DFT results

CdZnS₂ (Ima2)
functional: DFT-PBE
hole mass (harmonic mean over directions): 0.356 m_e

Cd₃Ga₂SnO₈ (Cm), +2% (100) biaxial strain
functional: DFT-PBE
remark: doubtful
hole mass (harmonic mean over directions): 5.491 m_e

InGa2AlO6 (R3)
functional: SCAN
remark: doubtful
hole mass (harmonic mean over directions): 1.754 m_e

CuAu-ordered AlInAs₂ (P4̄m2), ε_[110] = -0.8%, uniaxial
functional: DFT-PBEsol
hole mass (harmonic mean over directions): 0.107 m_e
energy relative to the unstrained cell: 0.288 meV/atom
uniaxial stress, positive in tension: -0.458 GPa

GaTe, 2D form
functional: DFT-PBE
hole mass (harmonic mean over directions): 1.736 m_e

HfO2 (Pca21)
functional: DFT-PBEsol
hole mass (harmonic mean over directions): 1.905 m_e

SnGeSc₂Sb₂S₈ (C222), under biaxial strain of +4.5% in the (001) plane, other dimensions fixed
functional: DFT-PBEsol
hole mass (harmonic mean over directions): 0.115 m_e
energy relative to the unstrained cell: 34.35 meV/atom
mean in-plane stress, positive in tension: 5.104 GPa

SiO₂ (C2/c), ε_[001] = -0.8%, uniaxial
functional: PW91
remark: doubtful
hole mass (harmonic mean over directions): 2.961 m_e

CdSnO₂ (P4/nmm), at p = 1 GPa
functional: rev-vdW-DF2
hole mass (harmonic mean over directions): 0.771 m_e

WMoS₂Se₂ (P3m1), +1.5% (0001) biaxial strain
functional: GFN1-xTB (tight binding)
hole mass (harmonic mean over directions): 0.651 m_e
energy relative to the unstrained cell: 4.865 meV/atom
mean in-plane stress, positive in tension: 2.758 GPa

Li₂BiNbO₆ (R3̄)
functional: DFT-PBEsol
hole mass (harmonic mean over directions): 2.063 m_e

PbSiS₄ (I4̄)
functional: DFT-PBEsol
hole mass (harmonic mean over directions): 0.613 m_e
shear modulus (Hill average): 9.52 GPa
Young's modulus (Hill average): 23.76 GPa
elastic constant C11: 28.43 GPa
elastic constant C12: 0.76 GPa

Zn6S5Se (P3m1), +1.5% biaxial strain in the (0001) plane
functional: DFT-PBEsol
hole mass (harmonic mean over directions): 0.402 m_e
energy relative to the unstrained cell: 3.821 meV/atom
mean in-plane stress, positive in tension: 2.214 GPa

defect chalcopyrite CdAl₂S₄ (I4̄)
functional: DFT-PBEsol
remark: doubtful
hole mass (harmonic mean over directions): 1.419 m_e

SnZnTe₂, 2D form
functional: DFT-PBEsol
hole mass (harmonic mean over directions): 0.182 m_e

Ti₅SiN₈ (F4̄3m), under biaxial strain of +2% in the (001) plane, other dimensions fixed
functional: DFT-PBE
hole mass (harmonic mean over directions): 0.617 m_e
energy relative to the unstrained cell: 13.25 meV/atom
mean in-plane stress, positive in tension: 9.898 GPa

InGaAl₄As₆ (C222), -1.2% (001) biaxial strain
functional: DFT-PBEsol
hole mass (harmonic mean over directions): 0.183 m_e
energy relative to the unstrained cell: 2.340 meV/atom
mean in-plane stress, positive in tension: -1.287 GPa

Li5PS4Cl2 (Amm2), -1% biaxial strain in the (001) plane
functional: GLLB-SC
hole mass (harmonic mean over directions): 1.506 m_e

NaSeH (Pbcm)
functional: DFT-PBEsol
remark: doubtful
hole mass (harmonic mean over directions): 0.598 m_e

half-Heusler ScNiSb (F-43m)
functional: DFT-PBEsol
remark: doubtful: the gap is so narrow that the bands may be inverted
hole mass (harmonic mean over directions): 0.354 m_e

LaY₂ScO₆ (R3)
functional: DFT-r2SCAN
hole mass (harmonic mean over directions): 1.716 m_e

CdInAlO₄ (Imma), +1.2% (001) biaxial strain
functional: DFT-PBE
hole mass (harmonic mean over directions): 1.345 m_e
energy relative to the unstrained cell: 1.573 meV/atom
mean in-plane stress, positive in tension: 1.802 GPa

Li2ScBiS4 (C2/m)
functional: MS2
hole mass (harmonic mean over directions): 0.677 m_e

BiFe₂AlO₆ (R3)
functional: DFT-PBE
hole mass (harmonic mean over directions): 1.565 m_e
largest spin moment on one atom: 3.490 μB